Calculated properties

| Compound | Symmetry | Theory | Bulk modulus [GPa] |
|---|---|---|---|
| manganese tin iodide (MnSnI4) | C2/m | r2SCAN+rVV10 | 17 |